Computed values

## AlInO₃(112̄0) surface (R3c, No. 161), d_slab = 10.4 Å
MACE-MPA-0 (machine-learned potential) results
surface energy γ: 1.24 J/m2

## LiP₅ (Pna2₁, No. 33), Si_P center (site 5 of 5), sublattice concentration 1/20
PBEsol results
remark: doubtful: it includes the strain energy of another functional's geometry
substitutional energy: 1.34 eV

## Al₅InSe₄S₂, two-dimensional crystal
r2SCAN results
heat of formation: -0.84 eV/atom

## LiMgZnMn₃O₈ (R3m, No. 160)
MACE-MPA-0 (machine-learned potential) results
K0: 144 GPa

## HgP4 (P21/c), (010) surface, 7.8 Å film
PBEsol results
conduction band minimum below the vacuum level: 4.52 eV

## HfSSe (P2/m, No. 10), two-dimensional crystal, 1L
HSE06@PBE results
computed band gap: 1.39 eV

## K₂ReI₃Cl₃ (Fmm2, No. 42)
SevenNet-0 (machine-learned potential) results
maximum phonon frequency at Γ (simulation cell): 286.4 cm^-1

## TiPdGe(101̄0) surface (P6̄2m, No. 189), d_slab = 18.9 Å
r2SCAN results
electron work function: 4.40 eV

## Al2Cu (P-3m1), neutral Cu vacancy, 27-atom cell
PBE results
average outward breathing displacement of the defect's nearest neighbours: -0.013 Å
largest displacement magnitude among host-lattice atoms: 0.078 Å

## NbSn₂S₃Se₃ (P3m1, No. 156)
rSCAN results
mean density of states in a window of roughly ±0.4 eV centred on EF: 0.219 states/eV per atom

## ordered AlSb₀.₂₅As₀.₇₅ (P4̄3m, No. 215)
PBE results
electron band mass: 0.13 m0

## ordered Sn₀.₅Si₀.₅O₂(010) surface (Cmmm, No. 65), d_slab = 6.4 Å
LAK results
conduction band minimum below the vacuum level: 5.38 eV

## ZnSiN₂(112̄0) surface (P3m1, No. 156), d_slab = 6.1 Å
PBEsol results
mean NN distance: 1.754 Å
slab thickness between the outermost nuclei: 5.138 Å
shortest interatomic contact: 1.639 Å

## Fe2Co (Fmmm), (010) surface, 7.9 Å film
PBEsol results
surface energy γ: 2.75 J/m2

## NbVCO (R3m), (11-20) surface, 9.1 Å film
r2SCAN+rVV10 results
remark: doubtful: it includes the strain energy of another functional's geometry
surface energy γ: 2.68 J/m2

## ordered Sc₀.₅Al₀.₅N(112̄0) surface (P3m1, No. 156), d_slab = 8.3 Å
HSE06 results
conduction band minimum below the vacuum level: 1.81 eV